DFT (PBEsol) gives the NiAgCu2 (11-20) surface (R-3m) (slab thickness = 7.9 Å) a work function of 4.33 eV. SG4 predicts that the ThCuAsO (100) surface (P4/nmm) (slab thickness = 5.9 Å) has a surface energy of 1.56 J/m². DFT (PBEsol) gives the V2MoSi (110) surface (Ama2) (slab thickness = 5.8 Å) a density of states within about 0.2 eV of the Fermi level of 1.219 states/eV per atom. r2SCAN meta-GGA predicts that Nb substituting for Ta (Nb_Ta) (site 1 of 3) in a sheet of Ta5S8 (1 of 10 replaced) has a lattice constant a of 3.274 Å, a lattice constant b of 5.775 Å, a height between the outermost atoms of 9.574 Å, a mean distance from the doped site to its 6 nearest neighbours of 2.501 Å and a change in area per atom of 0.128 %.